First-principles data

Q: What does r²SCAN give for Rb2InScS4 [P2/m] (remark: doubtful)?
A: The orientationally averaged effective hole mass (harmonic average) is 0.829 m_0.

Q: What does PBEsol give for In₃BP₃Sb [Amm2]?
A: The orientationally averaged effective hole mass (harmonic average) is 0.082 m_0, the G_VRH is 36.00 GPa, the VRH-averaged elastic modulus E is 92.19 GPa, the Poisson's ratio (Hill) is 0.280 and the calculated Vickers hardness (empirical relation) is 5.436 GPa.

Q: What does PBEsol give for KAgZn₃O₄ [Cm] (remark: doubtful)?
A: The orientationally averaged effective hole mass (harmonic average) is 0.548 m_0.

Task: estimate the r²SCAN result for Pb₃Ge₂Se₂Te₃ [Imm2] (remark: doubtful).
Answer: orientationally averaged effective hole mass (harmonic average) 0.297 m_0

Task: estimate the TASK result for NaCaLaCl₆ [P3] (remark: doubtful).
Answer: orientationally averaged effective hole mass (harmonic average) 2.634 m_0

Task: estimate the rVV10 result for Mg2Zn3O5 [R3m].
Answer: orientationally averaged effective hole mass (harmonic average) 0.793 m_0

Q: What does PBEsol give for Ca₂LaBiO₆ [R3̄] (remark: doubtful)?
A: The orientationally averaged effective hole mass (harmonic average) is 2.777 m_0.

Q: What does PBEsol give for CsYSe₂ [R3̄m]?
A: The orientationally averaged effective hole mass (harmonic average) is 0.424 m_0, the G_VRH is 23.21 GPa, the VRH-averaged elastic modulus E is 58.03 GPa, the stiffness matrix element C11 is 69.17 GPa and the stiffness matrix element C12 is 19.54 GPa.

Q: What does r²SCAN give for Cs3La3S3Te2Se [Cm]?
A: The orientationally averaged effective hole mass (harmonic average) is 0.773 m_0.

Q: What does r²SCAN give for BaSe3 [Cmcm]?
A: The orientationally averaged effective hole mass (harmonic average) is 0.420 m_0.

Task: estimate the r²SCAN result for RbAuF6 [R-3m].
Answer: orientationally averaged effective hole mass (harmonic average) 4.096 m_0

Task: estimate the r²SCAN result for YAlCO [R-3m].
Answer: orientationally averaged effective hole mass (harmonic average) 0.408 m_0

Task: estimate the r²SCAN result for AgZnVO4 [I-4] (remark: doubtful).
Answer: orientationally averaged effective hole mass (harmonic average) 5.766 m_0

Q: What does PBEsol give for Au₂Cu₂TiS₄ [I4̄2m] (remark: doubtful)?
A: The orientationally averaged effective hole mass (harmonic average) is 0.971 m_0.

Q: What does mBJ give for Cd₂Hg₃STe₄ [Cm]?
A: The orientationally averaged effective hole mass (harmonic average) is 0.162 m_0.

Task: estimate the r²SCAN result for Be₃CdZn₂S₆ [P3m1].
Answer: orientationally averaged effective hole mass (harmonic average) 0.685 m_0